First-principles data

LDA gives rhombohedral sodium nitrate in R32, No. 155 a heat of formation of -1.29 eV/atom. In experiments on NaNO3 (R-3c), the formation enthalpy is -467 kJ/mol, or -0.968 eV/atom (298 K).

r2SCAN gives hexagonal VTi5 in P-62m, No. 189 a crystallographic density Dx of 4.831 g cm⁻³, an average nearest-neighbor distance of 2.802 angstrom, an a-axis length of 5.011 angstrom, a length of lattice vector c of 4.588 angstrom and a ⟨dNN⟩ (V site, 12-fold coordination) of 2.844 angstrom.

LDA gives cubic Al4Cr in Im-3m, No. 229 a bulk modulus K of 97 GPa.

HISS predicts that orthorhombic Ni5Mn in Cmmm, No. 65 (+2.25% shear strain between [100] and [010]) has an average DOS within approximately ±0.2 eV of the Fermi level of 0.249 states/eV per atom, a degree of spin polarisation around EF of -9.36 % and a largest local spin magnetic moment μ_spin of 4.309 μ_B.

rev-vdW-DF2 predicts that tetragonal GaAu2BaGe in I-4m2, No. 119 (-2.25% biaxial strain in the (110) plane, other dimensions held) has an average DOS within approximately ±0.2 eV of the Fermi level of 0.456 states/eV per atom, a strain energy per atom of 11.12 meV/atom and a mean biaxial stress (tension positive) of -3.559 GPa.

LDA gives TiGeO4 in I-4m2 (+1% biaxial strain in the (001) plane) a strain energy per atom of 2.046 meV/atom and a mean biaxial stress (tension positive) of 2.938 GPa.

r2SCAN+rVV10 predicts that orthorhombic BaSeCl in Immm, No. 71 (remark: doubtful: it includes the strain energy of another functional's geometry) has a heat of formation of -2.30 eV/atom.

HSE06 gives tetragonal NiRh5 in P4/mmm, No. 123 a heat of formation of 0.05 eV/atom.

PET-OMat-S (machine-learned potential) predicts that tetragonal AlTiSb in P4/nmm, No. 129 has a C44 of 44.74 GPa, a νH of 0.301, a longitudinal wave velocity of the polycrystalline aggregate of 5.054 km s⁻¹, a shear sound speed (polycrystalline) of 2.697 km s⁻¹ and an elastic Debye temperature θD of 332.1 K.

LDA gives cubic BiAuSrBa in F-43m, No. 216 a calculated direct band gap of 0.682 eV.

SevenNet-l3i5 (machine-learned potential) predicts that cubic Al2Co in Fm-3m, No. 225 (on the lattice of PtAl2) (remark: without LO-TO splitting) has a highest phonon wavenumber at q = 0 (without LO–TO splitting) of 203 cm^-1.

LDA+SOC predicts that orthorhombic NbHf3C2N2 in Pmm2, No. 25 has an average DOS within approximately ±0.2 eV of the Fermi level of 0.248 states/eV per atom.